Relaxed structures from a DFT study of the reaction CH3* + H* → CH4(g) (recombinative desorption) at two bonded surface atoms (Ga-CH3 and As-H) on otherwise clean GaAs(110), strained by −1.5% in its plane

They can include metastable forms and reference structures, such as a clean host or a free molecule. Learned potentials proposed many of the starting structures, and made any amorphous part.

A slab (As30CGa30H16), relaxed in r2SCAN+rVV10 with the first 24 atoms held:
77
Lattice="11.8009 0 0 0 11.126 0 0 0 25" pbc="T T F"
H 0 0.891 6
H 3.934 0.891 6
H 7.867 0.891 6
H 1.967 3.304 6.033
H 5.9 3.304 6.033
H 9.834 3.304 6.033
H 0 6.454 6
H 3.934 6.454 6
H 7.867 6.454 6
H 1.967 8.867 6.033
H 5.9 8.867 6.033
H 9.834 8.867 6.033
Ga 0 0 7.293
Ga 3.934 0 7.293
Ga 7.867 0 7.293
As 1.967 4.172 7.293
As 5.9 4.172 7.293
As 9.834 4.172 7.293
Ga 0 5.563 7.293
Ga 3.934 5.563 7.293
Ga 7.867 5.563 7.293
As 1.967 9.735 7.293
As 5.9 9.735 7.293
As 9.834 9.735 7.293
As -0.001 1.3 9.318
As 3.936 1.299 9.317
As 7.863 1.306 9.311
Ga 1.968 2.707 9.252
Ga 5.898 2.72 9.27
Ga 9.832 2.715 9.269
As 0.002 6.875 9.308
As 3.935 6.854 9.334
As 7.865 6.865 9.317
Ga 1.978 8.276 9.269
Ga 5.895 8.274 9.265
Ga 9.829 8.277 9.264
As 1.973 4.084 11.273
As 5.899 4.068 11.312
As 9.83 4.071 11.312
Ga 7.861 5.493 11.311
Ga 11.795 5.488 11.287
As 1.971 9.609 11.328
As 5.907 9.613 11.316
As 9.822 9.624 11.307
Ga -0.001 11.028 11.295
Ga 3.941 11.031 11.296
Ga 7.862 11.05 11.295
Ga 3.948 5.503 11.356
As 3.961 1.308 13.299
As 7.851 1.328 13.29
As 11.793 1.309 13.297
Ga 1.98 2.685 13.268
As 7.853 6.857 13.34
As 11.797 6.905 13.285
Ga 9.827 2.732 13.383
Ga 5.896 2.784 13.414
As 3.945 6.807 13.405
Ga 2.02 8.28 13.423
Ga 5.869 8.284 13.402
Ga 9.809 8.302 13.39
Ga 11.639 5.146 14.888
Ga 11.794 10.644 14.894
Ga 3.938 10.65 14.91
Ga 7.867 10.667 14.889
Ga 7.831 5.053 14.951
As 2.016 4.17 15.222
Ga 4.143 5.519 15.508
As 5.898 3.835 15.604
As 9.806 3.845 15.609
As 1.96 9.473 15.592
As 5.911 9.467 15.579
As 9.826 9.457 15.575
H 1.787 3.165 16.328
C 3.935 6.508 17.194
H 3.038 7.127 17.187
H 4.802 7.146 17.369
H 3.864 5.78 18.004

A slab (As30Ga30H12), relaxed in r2SCAN+rVV10 with the first 24 atoms held:
72
Lattice="11.8009 0 0 0 11.126 0 0 0 25" pbc="T T F"
H 0 0.891 6
H 3.934 0.891 6
H 7.867 0.891 6
H 1.967 3.304 6.033
H 5.9 3.304 6.033
H 9.834 3.304 6.033
H 0 6.454 6
H 3.934 6.454 6
H 7.867 6.454 6
H 1.967 8.867 6.033
H 5.9 8.867 6.033
H 9.834 8.867 6.033
Ga 0 0 7.293
Ga 3.934 0 7.293
Ga 7.867 0 7.293
As 1.967 4.172 7.293
As 5.9 4.172 7.293
As 9.834 4.172 7.293
Ga 0 5.563 7.293
Ga 3.934 5.563 7.293
Ga 7.867 5.563 7.293
As 1.967 9.735 7.293
As 5.9 9.735 7.293
As 9.834 9.735 7.293
As 0 1.304 9.315
As 3.934 1.303 9.315
As 7.867 1.304 9.315
Ga 1.967 2.716 9.268
Ga 5.9 2.716 9.268
Ga 9.834 2.716 9.268
As 0 6.867 9.315
As 3.934 6.866 9.315
As 7.867 6.867 9.315
Ga 1.967 8.279 9.268
Ga 5.9 8.279 9.268
Ga 9.834 8.279 9.268
As 1.967 4.061 11.316
As 5.901 4.061 11.316
As 9.834 4.061 11.316
Ga 0 5.483 11.299
Ga 3.934 5.483 11.299
Ga 7.867 5.483 11.299
As 1.967 9.624 11.316
As 5.901 9.624 11.316
As 9.834 9.624 11.316
Ga 0 11.046 11.299
Ga 3.934 11.046 11.299
Ga 7.867 11.046 11.299
As 0 1.31 13.308
As 3.934 1.31 13.308
As 7.867 1.31 13.308
As 0 6.873 13.308
As 3.934 6.873 13.308
As 7.867 6.873 13.308
Ga 1.967 2.735 13.403
Ga 5.9 2.735 13.403
Ga 9.834 2.735 13.403
Ga 1.967 8.298 13.403
Ga 5.9 8.299 13.403
Ga 9.834 8.298 13.403
Ga 0 5.083 14.912
Ga 3.934 5.083 14.912
Ga 7.868 5.083 14.913
Ga 0 10.646 14.912
Ga 3.934 10.646 14.912
Ga 7.868 10.646 14.913
As 1.967 3.884 15.59
As 5.901 3.884 15.59
As 9.834 3.884 15.59
As 1.967 9.447 15.59
As 5.901 9.447 15.59
As 9.834 9.447 15.59
